Computed values

Compound; System; Method; Remark; net number of Al atoms deposited per unit area per cycle at 400 °C [atoms/nm²]; net number of Ni atoms deposited per unit area per cycle at 400 °C [atoms/nm²]
thermal ALD of Ni2Al3 on Al-terminated Ni2Al3(10-11) from NiCp(NO), then Al(CH3)3, then H2; doses: 10 Pa for 2 s then 100 Pa for 10 s then 100 Pa for 10 s, with 5 s purges; a mean-field microkinetic model on r2SCAN+rVV10//rev-vdW-DF2 (worse than guessing on published processes); "this model missed its lab check; growth from the precursor alone may be false; the model has no sink for the precursor's carbon, so any that stays limits growth; saturation is unsure, as dense layers rebuild the surface; no growth of Ni2Al3, with solid AlN favoured; that may be false, as this functional puts deposition too far uphill; the co-reactant alone keeps depositing its own metal; not yet steady"; 0.18; 0.00